compound & case & functional & remark & ionization energy [eV] \\
\hline
cadmium iodide CdI$_2$ & atomically thin sheet, biaxially strained in plane by +1% & DFT (r2SCAN) & - & 6.8 \\
ordered W$_{0.5}$Mo$_{0.5}$O$_3$ & atomically thin sheet & DFT (PBEsol) & doubtful & 8.7 \\
HfZrSnSe6 & sheet, +4.5% biaxial strain in its plane & DFT (PBE) & - & 6.1 \\
GeSb$_2$Se$_4$ & atomically thin sheet & r2SCAN+rVV10 & doubtful & 5.0 \\
ZrSSe & atomically thin sheet & DFT (LDA) & doubtful & 5.9 \\
ZrPtSe$_2$Te$_2$ & atomically thin sheet & HSE06@PBE & doubtful & 5.0 \\
gallium selenide GaSe & atomically thin sheet & PBE+D3 & - & 5.8 \\
HfNBr & sheet & DFT (PBEsol) & - & 6.1 \\
Cd$_2$PCl & atomically thin sheet, +1.6% in-plane uniaxial strain perpendicular to the shortest lattice vector & PBE+D3 & doubtful & 4.5 \\
indium selenide InSe & atomically thin sheet & DFT (PBEsol) & - & 6.0 \\
CPH$_6$F & atomically thin sheet & PW91 & doubtful & 6.0 \\
WSSe & atomically thin sheet, biaxially strained in plane by -1.2% & DFT (PBE) & doubtful & 5.6 \\
cadmium bromide CdBr$_2$ & atomically thin sheet & DFT (PBE) & - & 7.3 \\
ordered Bi$_2$S$_{1.5}$Te$_{1.5}$ & atomically thin sheet, biaxially strained in plane by +2.4% & hybrid DFT (HSE06) & - & 6.0 \\
HfNI & atomically thin sheet & HSE06@PBE & - & 5.6 \\
ordered In$_{0.5}$Ga$_{0.5}$S & atomically thin sheet & HSE03 & doubtful & 6.7 \\
MoTeSe & atomically thin sheet & hybrid DFT (HSE06) & - & 5.4 \\
HfSeTe & sheet & hybrid DFT (HSE06) & doubtful & 5.0 \\
GeSSe & atomically thin sheet, fixed SnSSe cell & DFT (r2SCAN) & doubtful & 7.0 \\
Ge2Bi2S5 & sheet & hybrid DFT (HSE06) & - & 6.1 \\
Bi$_2$Te$_2$Se & atomically thin sheet, biaxially strained in plane by +0.75% & DFT (LDA) & - & 5.6 \\
ordered As$_2$S$_{1.5}$Se$_{1.5}$ & atomically thin sheet & DFT (PBE) & doubtful & 5.4 \\
InGaSSe & atomically thin sheet & HSE06@PBE & - & 6.4 \\
InSbSeTe$_2$ & atomically thin sheet, biaxially strained in plane by +0.5% & DFT (PBE) & doubtful & 5.4 \\
HfSnS$_2$Se$_2$ & atomically thin sheet & DFT (r2SCAN) & - & 6.3 \\
WTe2 & sheet, +0.5% biaxial strain in its plane & HSEsol & doubtful: the step to a band edge, which was taken from another method's bands, may not hold here & 5.1 \\
tin selenide SnSe & atomically thin sheet, biaxially strained in plane by +1.5% & DFT (PBE) & - & 4.8 \\
GeSb$_2$S$_2$Te$_2$ & atomically thin sheet, biaxially strained in plane by +0.8% & rVV10 & doubtful & 6.4 \\
Mo$_3$S$_4$Se$_2$ & atomically thin sheet, biaxially strained in plane by +1% & DFT (PBE) & doubtful & 6.0 \\
molybdenum oxide MoO$_3$ & atomically thin sheet, biaxially strained in plane by -1% & DFT (LDA) & - & 8.7 \\
Ge4Te3S & sheet, +0.8% biaxial strain in its plane & DFT (PBE) & - & 4.4 \\
gallium sulfide GaS & atomically thin sheet, fixed GaSe cell & rSCAN & - & 6.3 \\